Compound; System; Theory; Remark; Reaction energy of the conversion [eV]
uncovered monoclinic HfO2 (-111); reaction Hf* + TaF5(g) → [1 Ta in Hf's place, with 1 F adsorbed]* + HfF4(g) at a top Hf atom (originally bonded to 6 O), lateral cell area of 1.31 nm²; HSE06-D3(BJ)//r2SCAN+rVV10; not checked against measurements; -0.71
bare rutile SnO2(110); reaction Sn* + 2 Al(CH3)3(g) → [2 Al in Sn's place, with 2 CH3 adsorbed]* + Sn(CH3)4(g) at a top Sn atom (originally bonded to 5 O), 1.29 nm² cell; RPBE//r2SCAN+rVV10; "not checked against measurements; a state may be metastable; sensitive to the slab's thickness"; -6.31
bare (010) surface of β-Ga2O3; reaction Ga* + SiCl4(g) → [1 Si in Ga's place, with 1 Cl adsorbed]* + GaCl3(g) at a top Ga atom (originally bonded to 3 O), lateral cell area of 1.37 nm²; ωB97M-V//r2SCAN+rVV10; "not checked against measurements; the surface is metastable, as it has a lower form"; -3.28
bare (0001) face of alpha-phase Al2O3; reaction Al* + WF6(g) → [1 W in Al's place, with 3 F adsorbed]* + AlF3(g) at a top Al atom (originally bonded to 3 O), lateral cell area of 1.37 nm²; HSE06-D3(BJ)//r2SCAN+rVV10; "not checked against measurements; the new atom lies far from the old one's site"; -3.76